Simulation summary

beta-ZrF4 (100), reaction ZrH3* + F* + SiH4(g) → ZrH4* + SiH3F(g) at a top Zr atom (originally bonded to 6 F), surface unit cell of 1.54 nm² | ωB97M-V//r2SCAN+rVV10 (remark: not checked against measurements) | reaction energy of the ligand's uptake: 0.99 eV
fluorinated β-Ga2O3(010), with 11.6 F per nm², reaction Ga(dmae)* + F* + Hdmae(g) → Ga(dmae)2* + HF(g) (dmae = 2-dimethylaminoethoxide) at a top Ga atom (originally bonded to 3 F and 2 O), 1.37 nm² cell | rev-vdW-DF2//r2SCAN+rVV10 (remark: not checked against measurements; a state may be metastable; the surface is metastable, as it has a lower form) | reaction energy of the ligand's uptake: -0.53 eV
unmodified α-Al2O3(0001) surface, reaction Al* + Hacnac(g) → Al(acnac)* + H* (on O) (acnac = 4-iminopent-2-en-2-olate) at a top Al atom (originally bonded to 3 O), surface unit cell of 1.37 nm² | RPBE//r2SCAN+rVV10 (remark: not checked against measurements) | reaction energy of the ligand's uptake: -1.65 eV
amorphous HfO2 with 6.7 F per nm², reaction Hf(acac)* + F* + Sn(acac)2(g) → Hf(acac)2* + SnF(acac)(g) at a top Hf atom (originally bonded to 5 F and 1 O), 1.19 nm² cell | ωB97M-V//r2SCAN+rVV10 (remark: not checked against measurements; a state may be metastable; crowded by its periodic images; one patch of a glass that a learned potential made; the surface is metastable, as it has a lower form) | reaction energy of the ligand's uptake: -0.36 eV